Compound	Symmetry	System	Method	Remark	Lu 4d core-level binding energy shift relative to substitutional Lu on the Hf site in charge state -1 [eV]
monoclinic HfO₂	P2₁/c	W_Hf–Lu_Hf complex, charge +1, atom: Lu with 7 O at 2.13 to 2.35 Å, part of the defect	HSE06 ΔSCF on r2SCAN geometries	such values missed their lab check, which had only other elements	0.61